DFT results

an O vacancy with added F near the interface of amorphous SiO2 on amorphous InGaZnO4 (model 2) (3.4 Å into the amorphous InGaZnO4 from interface 2) was studied in HSE06 hybrid DFT (remark: one site in one model; includes a wider rearrangement of the stack; a lower structure may be missing; not checked against measurements), where its fluorine binding energy (positive when bound, relative to the free atom) for EF at the top of the valence band of amorphous InGaZnO₄ equals 3.32 eV and its dissociation energy for release of a free F atom, EF at midgap of a-InGaZnO₄ equals 4.63 eV.